First-principles data

When trigonal ZrP2O6F2 (P-3m1, No. 164) is calculated with r²SCAN+D3(BJ), the heat of formation is -3.01 eV per atom. When SrAg2Al2 (I4/mmm) is calculated with HSE06 (remark: doubtful: it includes the strain energy of another functional's geometry), the heat of formation is -0.22 eV per atom. When orthorhombic Pb2KCsBr6 (Amm2, No. 38) is calculated with r2SCAN, the heat of formation is -1.59 eV per atom. When MoSi3C4 (Cm) is calculated with LDA (remark: doubtful: it includes the strain energy of another functional's geometry), the heat of formation is 0.15 eV per atom. We ran HSE06 on CdPbAsSb (Cc) (remark: doubtful: it includes the strain energy of another functional's geometry) and found that its heat of formation is -0.01 eV per atom. We ran r2SCAN on monoclinic Cd4ZnSe2Te3 (Cm, No. 8) and found that its heat of formation is -0.62 eV per atom. When tetragonal Sc4SiGeO10 (I-4m2, No. 119) is calculated with MACE-MPA-0 (machine-learned potential), the heat of formation is -3.20 eV per atom. When triclinic Cu13Au2 (P-1, No. 2) is calculated with PET-OMAD-S (machine-learned potential), the heat of formation is -0.01 eV per atom.